r²SCAN+rVV10 run on polar orthorhombic (Pca21) Hf0.5Zr0.5O2 with Lu on 6.25% of the cation sites and compensating vacancies on 1.56% of the O sites, (111) film at -2% biaxial strain, one quasi-random Hf15Zr15Lu2O63 cell finished: CN_eff(O) = 3.4, average length of bonds to O = 2.125 Å
r²SCAN+rVV10 run on polar orthorhombic (Pca21) ZrO2 with La on 3.12% of the cation sites, Gd on 3.12% of the cation sites and compensating vacancies on 1.56% of the O sites, stress-free, one quasi-random Zr30LaGdO63 cell finished: CN_eff(O) = 3.3, average length of bonds to O = 2.149 Å
r²SCAN+rVV10 run on charge-compensated Y-doped tetragonal Hf0.5Zr0.5O2 (P42/nmc) with Y on 12.5% of cation sites and vacancies on 3.12% of O sites, εxx = εyy = -2% referred to the polar phase's (111) plane, this phase's own lowest-energy orientation, one SQS realization, Hf14Zr14Y4O62 finished: CN_eff(O) = 3.5, average length of bonds to O = 2.161 Å
r²SCAN+rVV10 run on Sc/Ta co-doped tetragonal ZrO2 (P42/nmc) with 6.25% Sc and 6.25% Ta on the cation sites, unstressed, disorder represented by a single Zr28Sc2Ta2O64 quasirandom cell finished: CN_eff(O) = 3.2, average length of bonds to O = 2.138 Å